Calculated properties

formula & system & method & remark & isotropic component of the ¹⁷O hyperfine tensor [MHz] & principal ¹⁷O HFCC (smallest in magnitude) [MHz] & intermediate-magnitude principal value of the ¹⁷O hyperfine tensor [MHz] & largest-magnitude principal component of the oxygen-17 hyperfine interaction [MHz] \\
\hline
amorphous InGaZnO4 (cooled at 270 K/ps) & O atom (neighbours Ga at 1.89 Å (which has 3 O), Zn at 2.03 Å (4 O), Ga at 2.10 Å (5 O), In at 2.28 Å (6 O); 2.68 Å from the defect) at an O vacancy (charge +1; the missing O was bonded to 1 In, 1 Ga and 2 Zn; nearest metals Ga at 1.7 Å, In at 2.4 Å, Zn at 2.4 Å, Zn at 2.9 Å and Zn at 3.4 Å) & HSE06 on r2SCAN geometries & not checked against measurements; a learned potential made the glass; the structure isn't a minimum in HSE06; this form is never the stable one in HSE06 & -44.5 & -34.9 & -35.3 & -63.4 \\
amorphous In-Ga-Zn oxide (In:Ga:Zn = 1:3:2) & O atom (neighbours Ga at 1.88 Å (which has 3 O), Ga at 2.01 Å (4 O), Zn at 2.07 Å (5 O), In at 2.30 Å (5 O); 2.92 Å from the defect) at an O vacancy (charge +1; the missing O was bonded to 2 Ga and 1 Zn; nearest metals Ga at 1.7 Å, Ga at 1.8 Å, Zn at 2.0 Å, Ga at 2.7 Å and Zn at 3.4 Å) & r²SCAN & not checked against measurements; a learned potential made the glass; this form is never the stable one in HSE06 & -47.7 & -36.1 & -36.2 & -70.9 \\
non-crystalline Ga-Zn oxide of metal composition Ga:Zn = 1:1 & O atom (neighbours Ga at 1.85 Å (which has 4 O), Zn at 1.94 Å (3 O), Zn at 2.02 Å (4 O), Zn at 2.09 Å (3 O); 2.77 Å from the defect) at an O vacancy (charge +1; the missing O was bonded to 4 Zn; nearest metals Zn at 1.9 Å, Zn at 1.9 Å, Zn at 2.1 Å, Zn at 2.8 Å and Ga at 3.3 Å) & LAK on r2SCAN geometries & not checked against measurements; a learned potential made the glass; this form is never the stable one in HSE06 & -76.0 & -65.0 & -65.0 & -99.0 \\
amorphous In-Ga oxide (In:Ga = 1:5) & O atom (neighbours Ga at 1.89 Å (which has 3 O), Ga at 1.93 Å (5 O), Ga at 1.94 Å (4 O); 2.62 Å from the defect) at an O vacancy holding one H (charge 0; as H on metal; the missing O was bonded to 3 Ga; nearest metals Ga at 1.8 Å, Ga at 1.9 Å, Ga at 2.2 Å, Ga at 3.3 Å and In at 3.9 Å) & r²SCAN & not checked against measurements; a learned potential made the glass; the structure isn't a minimum in HSE06; this form is never the stable one in HSE06 & -92.0 & -82.0 & -83.0 & -110 \\
amorphous oxide with a metal composition of In:Ga:Zn = 1:1:2 & O atom (neighbours Ga at 1.83 Å (which has 3 O), Ga at 1.86 Å (4 O), Zn at 2.05 Å (4 O); 2.79 Å from the defect) at an O vacancy (charge +1; the missing O was bonded to 1 Ga and 3 Zn; nearest metals Ga at 1.8 Å, Zn at 2.1 Å, Zn at 2.2 Å, Zn at 2.2 Å and In at 2.9 Å) & r²SCAN & not checked against measurements; a learned potential made the glass; it may ionize in a larger cell; this form is never the stable one in HSE06 & -57.5 & -46.7 & -46.9 & -78.9 \\
amorphous Ga-Zn oxide (Ga:Zn = 2:1) & O atom (neighbours Ga at 1.85 Å (which has 4 O), Ga at 1.85 Å (4 O), Ga at 1.95 Å (4 O); 2.75 Å from the defect) at an O vacancy (charge +1; the missing O was bonded to 3 Ga; nearest metals Ga at 1.8 Å, Ga at 1.9 Å, Ga at 2.7 Å, Ga at 3.4 Å and Zn at 3.4 Å) & LAK on r2SCAN geometries & not checked against measurements; a learned potential made the glass; this form is never the stable one in HSE06 & -76.1 & -67.8 & -68.2 & -92.3 \\
non-crystalline Ga-Zn oxide of metal composition Ga:Zn = 1:2 & O atom (neighbours Zn at 1.87 Å (which has 3 O), Zn at 1.88 Å (4 O), Zn at 1.98 Å (4 O); 2.46 Å from the defect) at interstitial H (charge 0; as a hydroxyl; nearest metals Ga at 2.4 Å, Zn at 2.5 Å, Ga at 2.6 Å, Zn at 2.7 Å and Zn at 2.8 Å) & LAK on r2SCAN geometries & not checked against measurements; a learned potential made the glass; this form is never the stable one in HSE06 & -69.1 & -58.0 & -58.2 & -91.1 \\
glassy Ga$_{2}$O$_{3}$ & O atom (neighbours Ga at 1.86 Å (which has 4 O), Ga at 1.87 Å (3 O), Ga at 1.91 Å (4 O); 3.36 Å from the defect) at an O vacancy holding one H (charge 0; as H on metal; the missing O was bonded to 3 Ga; nearest metals Ga at 1.7 Å, Ga at 2.0 Å, Ga at 2.2 Å, Ga at 3.0 Å and Ga at 3.4 Å) & LAK on r2SCAN geometries & not checked against measurements; a learned potential made the glass; this form is never the stable one in HSE06 & -73.2 & -60.9 & -61.2 & -97.6 \\
non-crystalline Ga-Zn oxide of metal composition Ga:Zn = 5:1 & O atom (neighbours Ga at 1.87 Å (which has 3 O), Ga at 1.88 Å (5 O), Ga at 1.95 Å (5 O); 2.82 Å from the defect) at an O vacancy holding one H (charge 0; as H on metal; the missing O was bonded to 3 Ga; nearest metals Ga at 1.7 Å, Ga at 1.8 Å, Ga at 2.0 Å, Ga at 3.2 Å and Ga at 3.5 Å) & HSE06 on r2SCAN geometries & not checked against measurements; a learned potential made the glass; this form is never the stable one in HSE06 & -81.2 & -73.3 & -73.7 & -96.7 \\
non-crystalline In-Ga oxide of metal composition In:Ga = 1:2 & O atom (neighbours Ga at 1.84 Å (which has 3 O), Ga at 1.94 Å (5 O), Ga at 2.04 Å (5 O); 3.88 Å from the defect) at an O vacancy holding one H (charge 0; as H on metal; the missing O was bonded to 3 In and 1 Ga; nearest metals Ga at 1.8 Å, In at 2.2 Å, In at 2.4 Å, In at 2.8 Å and Ga at 3.0 Å) & LAK on r2SCAN geometries & not checked against measurements; a learned potential made the glass; this form is never the stable one in HSE06 & -70.0 & -54.0 & -54.0 & -103 \\
amorphous oxide with a metal composition of In:Ga:Zn = 1:2:1 & O atom (neighbours Ga at 1.83 Å (which has 4 O), Ga at 1.85 Å (3 O), Zn at 2.04 Å (4 O); 2.93 Å from the defect) at an O vacancy (charge +1; the missing O was bonded to 1 In and 2 Ga; nearest metals Ga at 1.8 Å, Ga at 2.3 Å, In at 3.3 Å, In at 3.3 Å and Ga at 3.5 Å) & LAK on r2SCAN geometries & not checked against measurements; a learned potential made the glass; this form is never the stable one in HSE06 & -42.5 & -32.5 & -32.7 & -62.3 \\
amorphous In-Zn oxide (In:Zn = 1:1) & O atom (neighbours Zn at 1.94 Å (which has 4 O), In at 2.05 Å (4 O), In at 2.15 Å (6 O), Zn at 2.42 Å (5 O); 2.96 Å from the defect) at an O vacancy (charge +1; the missing O was bonded to 3 In; nearest metals In at 2.2 Å, In at 2.2 Å, In at 2.4 Å, Zn at 3.2 Å and Zn at 3.4 Å) & HSE06 on r2SCAN geometries & not checked against measurements; a learned potential made the glass; it may ionize in a larger cell; this form is never the stable one in HSE06 & -59.3 & -49.9 & -50.1 & -78.0 \\
amorphous In-Ga-Zn oxide (In:Ga:Zn = 3:2:1) & O atom (neighbours Ga at 1.86 Å (which has 3 O), Ga at 2.08 Å (6 O), In at 2.16 Å (4 O), In at 2.32 Å (6 O); 3.22 Å from the defect) at an O vacancy holding one H (charge 0; as H on metal; the missing O was bonded to 1 In, 2 Ga and 1 Zn; nearest metals In at 1.8 Å, Ga at 2.0 Å, Zn at 2.2 Å, Ga at 2.5 Å and Ga at 3.5 Å) & r²SCAN & not checked against measurements; a learned potential made the glass; it may ionize in a larger cell; this form is never the stable one in HSE06 & -48.1 & -37.3 & -37.7 & -69.3 \\
amorphous In-Ga-Zn oxide (In:Ga:Zn = 2:1:2) & O atom (neighbours Ga at 1.84 Å (which has 3 O), In at 2.12 Å (4 O), In at 2.23 Å (6 O); 3.05 Å from the defect) at an O vacancy (charge +1; the missing O was bonded to 2 In, 1 Ga and 1 Zn; nearest metals Ga at 1.8 Å, Zn at 1.9 Å, In at 2.7 Å, In at 2.7 Å and Zn at 3.3 Å) & LAK on r2SCAN geometries & not checked against measurements; a learned potential made the glass; this form is never the stable one in HSE06 & -41.7 & -30.1 & -30.8 & -64.4 \\
amorphous oxide with a metal composition of In:Ga:Zn = 5:1:6 & O atom (neighbours Zn at 1.95 Å (which has 4 O), In at 2.10 Å (4 O), In at 2.14 Å (5 O); 2.85 Å from the defect) at an O vacancy (charge +1; the missing O was bonded to 3 In and 1 Zn; nearest metals Zn at 1.8 Å, In at 2.3 Å, In at 2.5 Å, In at 2.8 Å and In at 2.9 Å) & LAK on r2SCAN geometries & not checked against measurements; a learned potential made the glass; it may ionize in a larger cell; this form is never the stable one in HSE06 & -64.1 & -53.0 & -53.1 & -86.1 \\
amorphous oxide with a metal composition of In:Ga:Zn = 4:2:3 & O atom (neighbours Zn at 2.04 Å (which has 4 O), In at 2.17 Å (5 O), In at 2.24 Å (5 O), In at 2.26 Å (5 O); 2.33 Å from the defect) at interstitial H (charge 0; as H on metal; nearest metals In at 2.0 Å, In at 2.2 Å, Ga at 2.3 Å, In at 2.5 Å and In at 3.3 Å) & r²SCAN & a learned potential made the glass; this form is never the stable one in HSE06 & -30.5 & -12.8 & -13.1 & -65.6 \\
amorphous Ga-Zn oxide (Ga:Zn = 1:5) & O atom (neighbours Zn at 1.96 Å (which has 4 O), Zn at 1.98 Å (4 O), Zn at 1.98 Å (4 O), Zn at 2.13 Å (4 O); 2.45 Å from the defect) with the most spin in its sphere at interstitial H (charge 0; as H on metal; nearest metals Zn at 1.7 Å, Zn at 1.7 Å, Ga at 2.9 Å, Zn at 3.0 Å and Zn at 3.1 Å) & HSE06 on r2SCAN geometries & a learned potential made the glass; the structure isn't a minimum in HSE06; this form is never the stable one in HSE06 & -42.0 & -5.0 & -6.0 & -115 \\
non-crystalline In-Zn oxide of metal composition In:Zn = 1:3 & O atom (neighbours Zn at 1.96 Å (which has 4 O), Zn at 1.97 Å (4 O), Zn at 2.02 Å (5 O), Zn at 2.07 Å (5 O); 2.79 Å from the defect) at interstitial H (charge 0; as H on metal; nearest metals Zn at 1.7 Å, Zn at 1.8 Å, Zn at 2.5 Å, Zn at 2.8 Å and Zn at 2.8 Å) & LAK on r2SCAN geometries & a learned potential made the glass; the structure isn't a minimum in HSE06; this form is never the stable one in HSE06 & -17.9 & -6.0 & -6.0 & -41.8 \\
non-crystalline In-Ga oxide of metal composition In:Ga = 2:1 & O atom (neighbours In at 2.11 Å (which has 5 O), In at 2.17 Å (4 O), In at 2.18 Å (6 O), In at 2.29 Å (6 O); 3.33 Å from the defect) at an O vacancy (charge +1; the missing O was bonded to 2 In and 1 Ga; nearest metals In at 1.8 Å, In at 2.1 Å, Ga at 2.6 Å, Ga at 3.2 Å and Ga at 3.4 Å) & HSE06 on r2SCAN geometries & not checked against measurements; a learned potential made the glass; this form is never the stable one in HSE06 & -34.9 & -26.6 & -26.8 & -51.4 \\
non-crystalline In-Zn oxide of metal composition In:Zn = 2:1 & O atom (neighbours In at 2.16 Å (which has 4 O), In at 2.23 Å (6 O), In at 2.32 Å (6 O), In at 2.34 Å (6 O); 4.51 Å from the defect) at an O vacancy holding one H (charge 0; as H on metal; the missing O was bonded to 4 In; nearest metals In at 2.0 Å, In at 2.2 Å, In at 2.2 Å, In at 2.7 Å and Zn at 3.6 Å) & LAK on r2SCAN geometries & not checked against measurements; a learned potential made the glass; it may ionize in a larger cell; this form is never the stable one in HSE06 & -62.6 & -49.8 & -50.2 & -87.8 \\
amorphous In-Ga-Zn oxide (In:Ga:Zn = 4:1:1) & O atom (neighbours In at 2.10 Å (which has 4 O), Zn at 2.13 Å (5 O), In at 2.27 Å (6 O), In at 2.29 Å (4 O); 3.31 Å from the defect) at an O vacancy holding one H (charge 0; as H on metal; the missing O was bonded to 2 In, 1 Ga and 1 Zn; nearest metals Zn at 1.9 Å, In at 1.9 Å, Zn at 2.7 Å, In at 2.7 Å and In at 3.5 Å) & LAK on r2SCAN geometries & not checked against measurements; a learned potential made the glass; it may ionize in a larger cell; this form is never the stable one in HSE06 & -64.4 & -55.0 & -55.3 & -83.0 \\